Simulation summary

Calculations on orthorhombic Pt3 Sc2 Zn3 Zr1 (Amm2, no. 38) with r²SCAN+D3(BJ) yield an electronic DOS in a window of about ±0.2 eV centered on the Fermi energy of 0.703 states/eV per atom.
Calculations on monoclinic Co1 Ni2 Se4 (C2/m, no. 12) (-0.5% biaxial strain in the (010) plane) with TM yield an electronic DOS in a window of about ±0.2 eV centered on the Fermi energy of 0.608 states/eV per atom.
With DFT-HSE06, we obtain for orthorhombic Al1 As1 B3 N3 (Pmm2, no. 25) an electronic DOS in a window of about ±0.2 eV centered on the Fermi energy of 0.067 states/eV per atom.
With DFT-r2SCAN, we obtain for trigonal Pd1 Pt1 Te6 Zn1 (P312, no. 149) (on the lattice of PdPtNiTe6) a theoretical energy band gap of 0.00 eV.
With DFT-HSE06, we obtain for Ir2Pd2CoNi3Si4 (Fmm2) (C2 order) a theoretical energy band gap of 0.00 eV.
With DFT-HSE06, we obtain for tetragonal Be1 Ga2 Te4 (I-4, no. 82) (+2% biaxial strain in the (001) plane, other dimensions held) a theoretical energy band gap of 1.74 eV.
With r²SCAN+D3(BJ), we obtain for triclinic C12H18Cd2Cl4N6Se2 (P-1, no. 2) a theoretical smallest direct gap of 2.929 eV.
Calculations on cubic F6 K2 Li1 Rh1 (Fm-3m, no. 225) with DFT-HSE06 yield a ΔH_f of -2.61 eV atom⁻¹.
Calculations on orthorhombic Ag1 Li2 Sb1 (Amm2, no. 38) (on the lattice of In2AgSb) with DFT-PBEsol yield an avg. NN distance r_NN of 2.781 Å and a d_avg (Li site to first-shell neighbours) of 3.222 Å.
Calculations on trigonal Ca2 F2 Te1 (P-3m1, no. 164) (-1.5% biaxial strain in the (11-20) plane, other dimensions held) with DFT (LDA) yield a conduction-band effective mass of 0.55 m_e.
With HSE06+D3(BJ), we obtain for triclinic C20H18F2N2O4 (P-1, no. 2) (at 0.5 GPa) (remark: doubtful: the cell isn't fully relaxed) a frequency of the lowest Γ-point optical mode (negative values denote imaginary frequencies) of 43.70 cm-1.
With GW (G0W0 from r²SCAN), we obtain for tetragonal Pb1 S4 Sr3 (P4/mmm, no. 123) (on the lattice of Sr3CaS4) a theoretical smallest direct gap of 2.226 eV.